DD-r2SCAN gives a B_C-N_C pair in beta-silicon carbide (charge-state-specific ground-state geometry) (remark: not checked against measurements) a minimum principal component of the elastic dipole tensor, charge state +1, Fermi level at the valence band maximum (positive for expansion) of -3.3 eV, an elastic dipole P_mid (intermediate eigenvalue, positive for outward expansion of the crystal), charge +1, EF = VBM of 5.6 eV and a highest principal component of the elastic dipole tensor, P_max (charge state +1, Fermi level at the valence band maximum, positive for expansion of the host) of 6.1 eV.